Formula; Symmetry; Theory; Bulk modulus B [GPa]
Ba3Sr; Fm-3m; GGA-PBEsol; 10